NiAl (nickel monoaluminide) (No. 194) by DFT-LDA -> wavenumber of the lowest-lying optical phonon at the Brillouin zone centre (negative if imaginary) 219.9 cm-1
CdHg2Zn2Se5 (No. 119), using the MgHg2Zn2Se5 cell parameters by HSE06 hybrid DFT -> computed smallest direct gap 1.036 eV